Computed values

r2SCAN+U run on (010)-oriented Ti15AlO32 surface (Cm, #8), on: anion finished: CH3 adsorption energy at an anion site = -1.74 eV